Computed values

Calculations on Al on Si's site next to a vacancy of C in 3C-SiC [F-43m] (3C polytype, charge 0, spin 1/2, about Cs symmetry, nucleus: Si with 3 C at 1.86 to 1.91 Å, 3.22 Å from the atom with the most spin, mean of 2 alike) with r2SCAN on HSE06 geometries (remark: the isotropic part lacks core polarization) yield an isotropic ²⁹Si hyperfine coupling a of -96.7 MHz and an axial ²⁹Si hyperfine coupling b (A∥ = a + 2b) of -10.9 MHz.
Calculations on Li_i–Au_Si in diamond cubic Si (charge +1, spin 3/2, about C3v symmetry, nucleus: Si with 4 Si at 2.34 to 2.40 Å and 1 Li at 2.45 Å, 4.02 Å from the atom with the most spin, mean of 3 alike) with PBEsol on HSE06 geometries (remark: the ground state is unsure; the isotropic part lacks core polarization) yield an isotropic ²⁹Si hyperfine coupling a of -1.97 MHz and an axial ²⁹Si hyperfine coupling b (A∥ = a + 2b) of -1.49 MHz.